Simulation summary

According to r2SCAN+rVV10, monoclinic Ba6AuI3Br2 (C2/m) has an average QTAIM atomic volume of Ba of 31.5 Å³, an average QTAIM atomic volume of Au of 52.6 Å³, an average QTAIM atomic volume of I of 51.4 Å³ and an average QTAIM atomic volume of Br of 39.4 Å³. At the r2SCAN level, tetragonal La2Pd4Ge3As (P4mm) shows an average QTAIM atomic volume of La of 21.7 Å³, an average QTAIM atomic volume of Pd of 19.2 Å³, an average QTAIM atomic volume of Ge of 18.1 Å³ and an average QTAIM atomic volume of As of 20.6 Å³. At the r2SCAN level, trigonal TiRhZn (P-3m1) shows an average QTAIM atomic volume of Ti of 9.6 Å³, an average QTAIM atomic volume of Rh of 20.3 Å³ and an average QTAIM atomic volume of Zn of 13.4 Å³. At the r2SCAN level, trigonal GdMg2MnH8 (P-3m1) shows an average QTAIM atomic volume of Gd of 16.9 Å³, an average QTAIM atomic volume of Mg of 5.3 Å³, an average QTAIM atomic volume of Mn of 11.5 Å³ and an average QTAIM atomic volume of H of 8.0 Å³. At the r2SCAN+rVV10 level, orthorhombic Na2CaSnAs2 (Pmc21) shows an average QTAIM atomic volume of Na of 10.6 Å³, an average QTAIM atomic volume of Ca of 14.9 Å³, an average QTAIM atomic volume of Sn of 32.7 Å³ and an average QTAIM atomic volume of As of 41.0 Å³. At the r2SCAN level, tetragonal Ti5Co4Ag (P4/mmm) shows an average QTAIM atomic volume of Ti of 10.4 Å³, an average QTAIM atomic volume of Co of 16.8 Å³ and an average QTAIM atomic volume of Ag of 21.7 Å³. According to r2SCAN+rVV10, triclinic AuPI3 (P-1) has an average QTAIM atomic volume of Au of 24.2 Å³, an average QTAIM atomic volume of P of 17.6 Å³ and an average QTAIM atomic volume of I of 41.8 Å³. At the r2SCAN level, cubic Ti2CrNi (Fm-3m) shows an average QTAIM atomic volume of Ti of 10.3 Å³, an average QTAIM atomic volume of Cr of 15.8 Å³ and an average QTAIM atomic volume of Ni of 17.2 Å³. According to r2SCAN, orthorhombic Sc3RuC3 (Cmcm) has an average QTAIM atomic volume of Sc of 10.1 Å³, an average QTAIM atomic volume of Ru of 20.7 Å³ and an average QTAIM atomic volume of C of 14.6 Å³. At the r2SCAN level, Fe4As3 (C2/m) shows an average QTAIM atomic volume of Fe of 11.1 Å³ and an average QTAIM atomic volume of As of 19.0 Å³. At the r2SCAN+rVV10 level, monoclinic C4H6O7Sr (P21) shows an average QTAIM atomic volume of Sr of 16.7 Å³, an average QTAIM atomic volume of H of 3.4 Å³, an average QTAIM atomic volume of C of 5.4 Å³ and an average QTAIM atomic volume of O of 16.7 Å³. At the r2SCAN+rVV10 level, orthorhombic Rb2PtAs2 (Cmcm) shows an average QTAIM atomic volume of Rb of 28.9 Å³, an average QTAIM atomic volume of Pt of 24.9 Å³ and an average QTAIM atomic volume of As of 33.4 Å³. At the r2SCAN level, PtAuSn2 (Pmmn) shows an average QTAIM atomic volume of Pt of 22.6 Å³, an average QTAIM atomic volume of Au of 25.4 Å³ and an average QTAIM atomic volume of Sn of 19.8 Å³. According to r2SCAN, tetragonal NbV5Rh2 (P-4m2) has an average QTAIM atomic volume of Nb of 14.6 Å³, an average QTAIM atomic volume of V of 11.2 Å³ and an average QTAIM atomic volume of Rh of 20.7 Å³. At the r2SCAN level, bcc Dy shows an average QTAIM atomic volume of Dy of 32.0 Å³. According to r2SCAN, rhombohedral CsTlAg2F6 (R3) has an average QTAIM atomic volume of Cs of 34.6 Å³, an average QTAIM atomic volume of Tl of 15.8 Å³, an average QTAIM atomic volume of Ag of 20.4 Å³ and an average QTAIM atomic volume of F of 15.5 Å³.